1. (-111) surface of monoclinic HfO2, hydroxylated with 2.3 terminal and 2.3 bridging OH groups per nm², after exchange of OH for F at 4.6 per nm², recoil ejection of HfF from the surface, kick along the outward normal to the group HfF as a whole with ligands that it shared with its neighbours, which has 5 Hf-O, 1 Hf-F and 1 F-Hf bonds to the surface and whose Hf lies 1.19 Å below the highest atom, 1.31 nm² cell at 0 K: DFT-r2SCAN mean length of its Hf-O bonds to the surface before the kick 2.12 angstrom, r(Hf–F) of the bond to the substrate prior to the kick 2.57 angstrom, r(F–Hf) of the bond to the substrate prior to the kick 2.12 angstrom, d(Hf-F) within the group, prior to the kick 2.15 angstrom, net charge of the group from Bader analysis before the impulse 1.93 e, pre-kick Bader charge of the kicked Hf 2.68 e
2. surface step Si3H8(ads) → SiH3SiH2(ads) + SiH3(ads) on Co/Si-terminated CoSi(100) with a preadsorbed acac coverage of 2.6 nm⁻², 1.56 nm² cell, acac: acetylacetonate: harmonic transition-state theory on optB88-vdW//rev-vdW-DF2 (remark: the same calculation in rev-vdW-DF2 missed its lab check on clean surfaces' barriers; an adsorbate has partly split; it may split as it lands) log₁₀ of the forward rate constant kf (s⁻¹) at 200 °C 1.3, log₁₀ of the forward rate constant kf (s⁻¹) at 300 °C 3.3, log₁₀ of the forward rate constant kf (s⁻¹) at 400 °C 4.7
3. dissociation equilibrium [Cu(C2H8N2)(H2O)3]²⁺ ⇄ H⁺ + [Cu(C2H8N2)(OH)(H2O)]⁺ + H2O in aqueous medium, ligand, in any protonation state: ethylenediamine: PBE0-D3(BJ)/SMD//B3LYP-D4 with 12 explicit outer waters (remark: the same calculation in ωB97M-V/SMD missed its lab check; the method's mean absolute error on like measurements is 2.2 log units) acid ionization constant (pK_a) at 25 °C 5.6
4. amorphous In-Zn oxide (In:Zn = 2:1), In atom (bonded to 6 O; 3.46 Å from the defect) at an O vacancy holding one H (charge +1; as H on metal; the missing O was bonded to 3 In and 1 Zn; nearest metals Zn at 2.0 Å, In at 2.1 Å, In at 2.2 Å, In at 2.8 Å and In at 3.5 Å): HSE06 on r2SCAN geometries (remark: such values missed their lab check, which had only other elements; a learned potential made the glass) ¹¹⁵In NMR quadrupolar coupling parameter C_Q 94 MHz
5. rutile GeO2 [P42/mnm], Fe replacing Ge (FeGe), net spin 4 μB at charge 0 and 5 μB at charge -1, in a metastable form at charge 0: DFT-r2SCAN (remark: a lower electronic state was found; such values missed their lab check) E_rel (q = 0, from the q = -1 geometry) 0.87 eV, Huang–Rhys factor in charge state 0, starting from the geometry of charge state -1 13, effective vibrational energy ħΩ of the charge 0 state along the 0/-1 configuration coordinate 60 meV, E_rel (q = -1, from the q = 0 geometry) 1.02 eV, Huang–Rhys factor in charge state -1, starting from the geometry of charge state 0 15, effective vibrational energy ħΩ of the charge -1 state along the 0/-1 configuration coordinate 64 meV
6. amorphous multicomponent oxide with In, Ga and Zn cations in a mole ratio of 1:4:1, O atom (neighbours Ga at 1.84 Å (which has 4 O), Ga at 1.95 Å (5 O), Ga at 2.06 Å (5 O); 3.13 Å from the defect) at an O vacancy (charge 0; the missing O was bonded to 1 In, 1 Ga and 1 Zn; nearest metals Ga at 1.5 Å, In at 1.6 Å, Zn at 2.2 Å, Ga at 3.3 Å and Ga at 3.6 Å), 1 eV broadening, energy scale calibrated to ZnO's measured peak: r2SCAN with half a core hole (remark: such values missed their lab check; a learned potential made the glass) O K-edge absorption onset at a cross section of 0.25 Mb 532.38 eV, O K-edge XAS intensity-weighted average energy (IWAE, 528–548 eV) 538.96 eV, energy position of peak 1 of 3 in the O K-edge X-ray absorption near-edge structure 534.9 eV, O K-edge absorption peak energy (2nd of 3 peaks) 537.3 eV, photon energy at the 3rd of 3 O K-edge absorption maxima 540.7 eV
7. IrSi [Pnma], Rh replacing Ir (RhIr): DFT-r2SCAN (remark: not checked against measurements) dissolution energy of Rh with elemental bulk Rh and Ir as reference states -0.29 eV
8. gaseous AlEt2Cl, name: chlorodiethylaluminium: G0W0@ωB97X-D3(BJ)//ωB97X-D3(BJ) negative of the energy of occupied level 1 relative to vacuum, counted from the highest, degenerate levels grouped 9.8 eV
9. Q³ α-cristobalite SiO2(101) surface (4.9 SiOH nm⁻²), gain peak (mostly the Si-O stretch of O bonded to Mg and Si) in the infrared difference spectrum (after less before, reacting groups only, field normal to the surface, 20 cm-1 line width) of the step Mg-O-H* + Hf(NMe2)4 → Mg-O-Hf(NMe2)3* + HNMe2 (earlier: MgCp2 binds at O-H and loses Cp as CpH, then H2O replaces the grafted group's Cp with OH, releasing CpH), 1.6 nm² cell: r2SCAN+rVV10 (remark: such values missed their lab check in r2SCAN+rVV10; other bonds also changed, which the equation doesn't show; the product may have lower forms) harmonic frequency 1116 cm⁻¹
10. one Zn atom on substrate-free monolayer 1H-WSe2 with an isolated O_Se point defect in the top Se sublayer: RPBE on r2SCAN+rVV10 geometries (remark: not checked against measurements) penetration barrier from above, relative to the landing site 4.79 eV, penetration barrier from below, relative to the landing site 4.89 eV
11. amorphous In-Ga-Zn oxide (In:Ga:Zn = 2:1:3), In atom (bonded to 6 O at 2.09 to 2.35 Å), defect-free, quenched sample 7: HSE06 on r2SCAN geometries (remark: such values missed their lab check, which had only other elements; a learned potential made the glass) ¹¹⁵In NMR quadrupolar coupling parameter C_Q 177 MHz
12. single Nb atom inserted into an amorphous SiCN:H network with 39 at.% H, mean over cells' lowest sites: PBEsol on r2SCAN geometries (remark: not checked against measurements; the glass is a bond-switching model; this method may prefer other sites) (2+/1+) CTL above the VBM 0.73 eV, (1+/0) CTL above the VBM 1.17 eV
13. 6-cation-layer rutile (P42/mnm) TiO2(110) slab in vacuum, 2×1 cell, bare, doped with 1 Si for Ti per 38 Å² cell, dopants in the outermost cation layer: r2SCAN+rVV10 (remark: not checked against measurements) solution energy (taking up α-cristobalite and giving off rutile TiO2) 0.942 eV per Si, change in vacuum-level offset upon doping (face nearer the dopants minus far face) 0.10 eV
14. amorphous multicomponent oxide with In, Ga and Zn cations in a mole ratio of 2:3:1, O atom (neighbours Ga at 1.79 Å (which has 4 O), In at 2.11 Å (5 O), In at 2.14 Å (6 O); 3.22 Å from the defect) at an O vacancy with one H 2.5 Å away (charge -1; as H on metal; the missing O was bonded to 2 Ga and 1 Zn; the metals nearest to the vacant site are Ga at 1.4 Å, Zn at 1.6 Å, Ga at 2.9 Å, Ga at 3.4 Å and Zn at 3.4 Å): LAK on r2SCAN geometries (remark: such values missed their lab check; a learned potential made the glass; metals trap two of the electrons, and in HSE06 such forms are almost never as stable as charge +1) ¹⁷O NMR quadrupolar coupling parameter C_Q 4.45 MHz, asymmetry parameter of the nuclear quadrupole interaction 0.82
15. monoclinic ZrO2 [P21/c], Ga on Zr's site, charge +1, spin 1, about C1 symmetry, nucleus: Ga with 5 O at 1.89 to 2.13 Å, part of the defect, 2.13 Å from the atom with the most spin: PBEsol on HSE06 geometries (remark: a lower, rearranged state exists) ⁶⁹Ga quadrupole coupling constant 22.4 MHz, N↑ − N↓ in the atom's Voronoi cell -0.008 electrons
16. AlH2F adsorbed on the (10-11) facet of Ni2Al3 with Al as the terminating layer: RPBE//rev-vdW-DF2 (remark: the same calculation in rev-vdW-DF2 missed its lab check on binding energies) harmonic Gibbs free energy of adsorption at 10 Pa and 200 °C -0.58 eV, harmonic Gibbs free energy of adsorption at 10 Pa and 300 °C -0.32 eV, harmonic Gibbs free energy of adsorption at 10 Pa and 400 °C -0.07 eV